Calculated properties

* monoclinic Cu$_{4}$TlIn$_{3}$Te$_{8}$ (#5): SevenNet-l3i5 (machine-learned potential) bulk elastic modulus 43 GPa
* AuCu3-type UIr$_{3}$, (111) face, thickness t = 4.6 Å: PBEsol surface energy 2.38 J/m2
* tetragonal AgCuTl$_{2}$Cl$_{6}$ (#139), (100) face, thickness t = 6.9 Å: LDA IP 6.78 eV
* rhombohedral LaAuCu$_{2}$ (#160), (11$\bar{2}$0) face, thickness t = 4.3 Å: PBEsol electron work function 3.99 eV
* Fe2PtAu (P4/mmm), (110) surface, 3.8 Å film: PBEsol+DMFT maximum long-time d-shell magnetic moment in the paramagnetic phase 2.862 μ_B, largest instantaneous d-electron local moment 2.976 μ_B
* tetragonal ordered GaP$_{0.2}$Sb$_{0.8}$ (#82), substitutional Ge on the Ga site (next to 4 Sb), 1 out of 20: r2SCAN lattice parameter a 9.495 Å, c lattice constant 6.015 Å, average of the 4 shortest interatomic distances from the doping site 2.672 Å, relative change in mean atomic volume 1.125 %
* monoclinic Pb$_{5}$SnTe$_{6}$ (#10): LDA calculated largest gap near E$_{F}$ 0.447 eV, calculated energy separation between the highest filled and lowest empty states 0.447 eV
* monoclinic ordered Mg$_{0.25}$Cd$_{0.5}$Zn$_{0.25}$Te (#6), substitutional Al on the Zn site, 1 out of 4: PBEsol (remark: doubtful) net spin magnetisation per cell 0.142 μ_B, largest local spin magnetic moment μ$_{spin}$ 0.033 μ_B